* GeHf<sub>4</sub>N<sub>2</sub> in #63: r²SCAN elastic constant (C11) 327 GPa, elastic constant (C12) 135 GPa, elastic constant (C13) 132 GPa, elastic constant (C22) 296 GPa, elastic constant (C23) 150 GPa, elastic constant (C33) 325 GPa
* AlCu<sub>2</sub>Y<sub>6</sub> in #71: r²SCAN interband ε2 (0.5 eV) 71, interband ε2 (0.75 eV) 48, interband ε2 (1 eV) 35, interband ε2 (1.25 eV) 31, interband ε2 (1.5 eV) 26, interband ε2 (2 eV) 15
* Co<sub>2</sub>F<sub>7</sub>Fr<sub>3</sub> in #139: r²SCAN+U nearest neighbours (Co–F) 1.99 Å, nearest neighbours (Fr–F) 3.04 Å
* CdCsDyTe<sub>3</sub> in #63: r²SCAN+rVV10 electron mass (along a) 0.23 m_e, electron mass (along c) 1.3 m_e, electron mass (along b) 2.7 m_e